Simulation summary

| Compound | Case | Theory | Remark | Electric quadrupole coupling constant C_Q of the ²H nucleus [MHz] | η (EFG) |
|---|---|---|---|---|---|
| amorphous InGaZnO4 (a-InGaZnO4) | H atom (of a hydroxyl; nearest O at 0.983 and 1.70 Å; its O has Zn at 1.96 Å (which has 4 O), Zn at 2.14 Å (5 O), Ga at 2.30 Å (6 O)) at interstitial H (charge +1; as a hydroxyl; nearest metals Ga at 2.5 Å, Zn at 2.5 Å, Zn at 2.7 Å, Ga at 2.8 Å and Ga at 3.0 Å) | LAK on r2SCAN geometries | such values missed their lab check, which had only other elements; a learned potential made the glass; includes a lasting rearrangement of the glass | 0.230 | 0.02 |